Computed values

## VTa$_{3}$Si$_{4}$ (Pmm2, #25), W dopant on a Ta site (site 2 of 3), 8.33% W doping
LDA results
a-axis length: 3.116 angstrom
b: 7.881 angstrom
lattice parameter c: 4.784 angstrom
mean dopant–neighbour distance over the 12 closest atoms: 2.761 angstrom
volume change per atom: -0.509 %

## ordered In$_{0.5}$Ga$_{0.5}$Se$_{0.5}$Te$_{0.5}$ (R3m, #160), two-dimensional structure, 2L
GLLB-SC results
theoretical energy gap: 0.74 eV

## NaTaO$_{3}$(100) (Cmcm, #63), film thickness 14.4 Å
PBE results
E$_{vac}$ − E$_{CBM}$: 3.50 eV

## InAlO$_{3}$(11-20) (R3m, #160), film thickness 9.7 Å
LDA results
remark: doubtful: it includes the strain energy of another functional's geometry
γ$_{surf}$: 1.59 J m-2